{"compound": "trigonal strontium gallium titanium oxide Sr3GaTi2O9", "space_group": "P-3m1, no. 164", "method": "DFT (r2SCAN)", "abs(C_Q) for Ti [MHz]": 0.635, "highest Ti NQR frequency [MHz]": 0.136}
{"compound": "tetragonal Ba4AsP2", "space_group": "I-42d, no. 122", "method": "r2SCAN+rVV10", "Ba 5d projected DOS at the Fermi level (states/eV per Ba atom)": 0.29, "As 4s projected DOS at the Fermi level (states/eV per As atom)": 0.008, "As 4p projected DOS at the Fermi level (states/eV per As atom)": 1.98, "P 3p projected DOS at the Fermi level (states/eV per P atom)": 1.77}
{"compound": "Li2LaTcN4", "space_group": "Pmn21", "method": "r2SCAN shifted to the HSE06 gap", "refractive index n along [100] at λ = 589 nm": 3.05, "n_b(589 nm)": 2.83, "n (E ∥ c, λ = 589 nm)": 2.86}
{"compound": "monoclinic intermetallic Sc4Pd5Au", "space_group": "C2/m, no. 12", "method": "DFT (r2SCAN)", "ρ × λ (worst axis) [×10⁻¹⁶ Ω m²]": 18.9}